First-principles data

## Ca1 Ce3 P4 in Cmmm
DFT (r2SCAN) results
magnetic polarization J: 0.11 T
spin polarization P at the Fermi energy: 98 %

## VMo2Cr3 in Cmmm
DFT (r2SCAN) results
ΔHf: 0.1 eV atom⁻¹

## B1 Nb1 Ta1 in Cmcm
DFT (r2SCAN) results
ΔHf: -0.6 eV atom⁻¹

## As2 Cu1 Ga3 Te2 in P-4m2
r2SCAN+rVV10 results
electron effective mass mn* (density of states): 0.094 m_0
CB effective density of states at 300 K: 7.2e+17 cm⁻³
energy separation to the next conduction band: 0.54 eV
hole effective mass mh*: 0.38 m_0
hole density-of-states effective mass: 1.1 m_0
effective DOS Nv (T = 300 K): 2.8e+19 cm⁻³

## Ta4CoP in P4/mcc
DFT (r2SCAN) results
n(Ta 5d) per atom summed over filled states: 4.1
Ta 5d-band center vs. EF (occupied states): -2.45 eV
n(Co 3d) per atom summed over filled states: 7.8
Co 3d-band center vs. EF (occupied states): -2.38 eV
n(P 3p) per atom summed over filled states: 3.5
P 3p-band center vs. EF (occupied states): -5.58 eV

## manganese selenide in P63mc
DFT (r2SCAN) results
asymptotic Curie temperature: -652 K
measured: MnSe (α, Fm-3m): Curie-Weiss temperature -361 K (magnetic susceptibility)

## Mn6 Pt1 Rh5 in Immm
DFT (r2SCAN) results
ρλ figure of merit along the worst transport axis: 31.4 ×10⁻¹⁶ Ω m²

## Ba4 O10 Sn3 in I4/mmm
DFT (r2SCAN) results
n(O 2p) per atom summed over filled states: 5.2
O 2p-band center vs. VBM (occupied states): -1.53 eV